* fluorinated monoclinic HfO2(-111), with 18.3 F per nm², reaction Hf* + F* + iPrOH(g) → Hf(OiPr)* + HF(g) at a top Hf atom (originally bonded to 6 F; already out on the surface, 6.3 Å from its lattice site), in a rebuilt form of the surface, 1.31 nm² cell: r2SCAN+rVV10 (remark: not checked against measurements; a state may be metastable; the surface has many rebuilt forms, and lower ones may exist; the surface is metastable, as it has a lower form) reaction energy of the ligand uptake step 0.14 eV